compound	space group	method	remark	result
SrCa(OH)2Cl2	P3m1	r2SCAN	-	electron density-of-states effective mass 0.42 m_e; effective density of states in the conduction band at 300 K 6.9e+18 cm^-3; energy of the next conduction band above the lowest one 0.82 eV; mh 6.3 m_e; hole density-of-states effective mass 9.9 m_e; NV (300 K) 7.9e+20 cm^-3
La2Au2Sn	P4/mbm	r2SCAN	-	occupation n_5s per Sn atom 1.5; EF-referenced center of mass of the occupied Sn 5s partial DOS -7.22 eV; occupation n_5p per Sn atom 2.9; EF-referenced center of mass of the occupied Sn 5p partial DOS -2.12 eV
InCr4Se8	F-43m	r2SCAN+SOC	-	spin magnetization μ₀M 0.43 T
Na4P4O8N4H4·2H2O	C2/c	r2SCAN	-	energy above the ground-state hull 37 meV atom⁻¹; atomisation energy per atom 4.34 eV atom⁻¹; crystal density 2.29 g/cm³
C4H7LiO2	P21/c	r2SCAN+rVV10	-	average volume of lithium atoms by Bader partitioning 3.0 Å3; average volume of hydrogen atoms by Bader partitioning 7.3 Å3; average volume of carbon atoms by Bader partitioning 8.0 Å3; average volume of oxygen atoms by Bader partitioning 16.7 Å3
TlGeVTe3	P21/m	r2SCAN+rVV10	-	mean net atomic charge of Tl from Bader analysis 0.50 e; mean net atomic charge of Ge from Bader analysis 0.27 e; mean net atomic charge of V from Bader analysis 1.16 e; mean net atomic charge of Te from Bader analysis -0.64 e
Hf2Ni4ZnIn	P-3m1	r2SCAN	-	dNN(Ni–Zn) 2.49 Å; dNN(Ni–In) 2.52 Å; dNN(Hf–Ni) 2.59 Å
TiTcIrSn	F-43m	HSE06	-	theoretical smallest direct gap 0.95 eV; theoretical electronic band gap Eg with SOC included 0.79 eV; theoretical SOC-corrected minimum direct gap 0.97 eV
NaSc2I6	P-31c	r2SCAN+rVV10	-	energy above the ground-state hull 0.0 meV atom⁻¹; atomisation energy per atom 3.45 eV atom⁻¹; crystal density 4.40 g/cm³; DFT+SOC formation energy -1.401 eV atom⁻¹
Mg2Ag5Sn2	Amm2	r2SCAN	-	silver 4d density of states at the Fermi energy per eV per silver atom 0.040; tin 5s density of states at the Fermi energy per eV per tin atom 0.11; tin 5p density of states at the Fermi energy per eV per tin atom 0.40
BiAlS3	P21/c	r2SCAN+rVV10 shifted to the HSE06 gap	-	n(589 nm, E ⊥ ab) 2.81; refractive index nb at 589 nm 2.97; index of refraction along a at a wavelength of 589 nm 3.14
Zr2PdPt	Amm2	r2SCAN	-	electronic density of states at the Fermi level N(EF) 0.41 per eV per atom
La4Ni3Al16	P4/mmm	r2SCAN	-	formation energy per atom -0.43 eV atom⁻¹
CsPb2NpO6	R3	r2SCAN	-	theoretical SOC-corrected minimum direct gap 0.68 eV
C14H18Ag2Br4N2	P21/c	r2SCAN+rVV10	-	occupation n_1s per H atom 0.7; occupied H 1s band centre relative to the VBM -6.29 eV; occupation n_4p per Br atom 5.6; occupied Br 4p band centre relative to the VBM -1.59 eV
Sc12Pd6Bi	Im-3	r2SCAN	-	Pd quadrupolar coupling constant CQ (absolute value) 302 MHz; highest NQR transition frequency for Pd 82.1 MHz; electric field gradient (EFG) Vzz at bismuth nuclei 0.00 ×10²¹ V/m²
HgZnSe2	Pnma	r2SCAN+rVV10	-	energy above the ground-state hull 148 meV atom⁻¹; atomisation energy per atom 2.35 eV atom⁻¹; crystal density 5.95 g/cm³; DFT+SOC formation energy -0.397 eV atom⁻¹
YIrGe	P4/nmm	r2SCAN	-	average imaginary part of the interband relative permittivity (800–2500 nm) 27
Li4Fe3V3Sb2O16	P1	r2SCAN+U	-	formation energy per atom -2.09 eV atom⁻¹
C4H6N14Ni	P-1	r2SCAN+rVV10	-	occupation n_3d per Ni atom 8.3; occupied Ni 3d band centre relative to the VBM -1.87 eV; occupation n_2p per C atom 2.5; occupied C 2p band centre relative to the VBM -6.53 eV; occupation n_2p per N atom 3.0; occupied N 2p band centre relative to the VBM -5.02 eV
CrH2P3O10	P21/c	r2SCAN+U	-	width of the fully spin-polarized energy window below the VBM 1.06 eV; opposite-spin conduction band edge above the CBM 0.86 eV
Ba2RhPtGa	P4/nmm	r2SCAN	metallic, and in good metals electrons carry most of the heat	Pugh ratio (K/G) 2.29; longitudinal speed of sound 3.01 km/s; speed of sound (transverse waves) 1.58 km/s; average elastic wave velocity vm 1.77 km/s; Debye temperature 170 K; κ_min 0.36 W/m·K
VCo4Al5	P4/mmm	r2SCAN	With all its spins parallel, the crystal lies 24 meV per spin above this order in r2SCAN, which is far less than in the model. So its spins don't follow the model, and none of these values can be relied on	average spin moment per V atom including induced moments 1.6 Bohr magnetons
ScTi	Pbcm	r2SCAN	-	smallest titanium–titanium separation d_min 2.77 Å; dNN(Sc–Ti) 2.88 Å